Compound, Symmetry, Functional, V/N [Å^3/atom]
spinel CrFeO4Zn, Imma, r²SCAN, 10.5